DFT results

With PBE+D3(BJ), we obtain for VSnS$_3$Se [P3m1] (remark: doubtful: the average over energy may be far from the value at the Fermi level itself, and can even change the other way) an average DOS within approximately ±0.2 eV of the Fermi level of 0.260 states/eV per atom.

With LDA, we obtain for GaInAsSb [P3m1] (remark: without LO-TO splitting) a highest optical phonon frequency at Γ of 244 cm^-1.

Calculations on GeSe (germanium(II) selenide) [Cmcm] with HSE06@PBE yield a computed VBM–CBM gap of 0.80 eV. In the lab, GeSe (orthorhombic distorted rocksalt, Pnma) shows a band gap of 1.1 eV.

With PBE+U, we obtain for Sr4Ni9O17 [C2] a volume per atom of 12.7 A^3/atom.